At the r2SCAN+rVV10 level, HfNb2Te2 in I4/mmm shows a nearest-neighbour Nb–Te distance of 2.86 Å and a nearest-neighbour Hf–Nb distance of 2.99 Å.